Calculated properties

Crystal  Case  Method  Remark  Result
CH$_3$C(CH)N surface species on a CoSi$_2$(111) slab with silicon termination  -  rev-vdW-DF2  -  shortest bond from adsorbate C to surface Si 1.84 Å; shortest bond from adsorbate C to surface Co 2.35 Å; shortest bond from adsorbate N to surface Si 1.76 Å; shortest bond from adsorbate N to surface Co 1.97 Å; longest C-H bond length within the adsorbate 1.11 Å; longest C-C bond length within the adsorbate 1.50 Å
CHCCHCHC/TiSi$_2$(021) adsorption system (C49 phase, Si outermost layer, axes ordered a < c < b)  -  rev-vdW-DF2  -  shortest bond from adsorbate C to surface Si 1.87 Å; shortest bond from adsorbate C to surface Ti 2.26 Å; longest C-C bond length within the adsorbate 1.46 Å; C-H bond length within the adsorbate 1.09 Å
CH$_3$C(ads) on CoSi(100) with Co/Si termination  -  rev-vdW-DF2  -  shortest bond from adsorbate C to surface Si 1.82 Å; shortest bond from adsorbate C to surface Co 2.15 Å; C-C bond length within the adsorbate 1.52 Å; C-H bond length within the adsorbate 1.10 Å
cyclo[C(CHCH$_3$)CHCHCHCH]/IrSi(011), Si-terminated (axes b < a < c)  -  rev-vdW-DF2  -  shortest bond from adsorbate C to surface Si 1.95 Å; shortest bond from adsorbate C to surface Ir 2.41 Å; longest C-C bond length within the adsorbate 1.52 Å
CF$_2$ adsorbed on a bare NiSi(010) slab, Pnma convention with the shortest lattice constant along b  coverage 0.89 per nm², intact  rev-vdW-DF2  the thin slab distorts; the surface is metastable, as it has a lower form; at best metastable, as a reacted form is lower in r2SCAN+rVV10; a bond of the surface opens  shortest bond from adsorbate C to surface Si 2.00 Å
1,3-dimethylimidazol-2-ylidene adsorbed on dried amorphous SiO2, with strained, exposed Si and 1.4 free OH per nm²  coverage 0.69 per nm², intact  r²SCAN+rVV10  one small patch, and a learned potential made the glass; the surface is metastable, as it has a lower form  shortest bond from adsorbate C to surface Si 1.91 Å; largest change in C-N bond length on adsorption -0.017 Å
CH$_3$CH$_2$C/t-MoSi$_2$(112) (Si-terminated)  -  rev-vdW-DF2  -  shortest bond from adsorbate C to surface Si 1.83 Å; shortest bond from adsorbate C to surface Mo 2.32 Å; longest C-C bond length within the adsorbate 1.53 Å; longest C-H bond length within the adsorbate 1.11 Å
CH$_3$CH$_2$CH$_2$CH$_2$/t-WSi$_2$(112) (Si-terminated)  -  rev-vdW-DF2  -  shortest bond from adsorbate C to surface Si 1.92 Å; C-C bond length within the adsorbate 1.53 Å
CH$_3$CH adsorbed on the Si-terminated HfSi(210) surface (b < c < a)  -  rev-vdW-DF2  -  shortest bond from adsorbate C to surface Si 1.91 Å; shortest bond from adsorbate C to surface Hf 2.33 Å; shortest bond from adsorbate H to surface Hf 2.17 Å; longest C-H bond length within the adsorbate 1.14 Å; C-C bond length within the adsorbate 1.52 Å
CH$_2$CHCH$_2$ surface species on a NiSi$_2$(111) slab with silicon termination  -  rev-vdW-DF2  -  shortest bond from adsorbate C to surface Si 1.94 Å; C-H bond length within the adsorbate 1.10 Å; C-C bond length within the adsorbate 1.55 Å
adsorbed CH$_3$CH on the Ni-terminated (100) surface of δ-Ni$_2$Si (axis convention b < a < c)  -  rev-vdW-DF2  -  shortest bond from adsorbate C to surface Si 1.87 Å; shortest bond from adsorbate C to surface Ni 2.02 Å; C-H bond length within the adsorbate 1.10 Å; C-C bond length within the adsorbate 1.51 Å